1. Cs4SnPI3 [P-6m2, hexagonal], under uniaxial strain of +1.5% in the [0001] direction, other dimensions fixed: DFT (PBE) (remark: doubtful) strain energy 1.810 meV/atom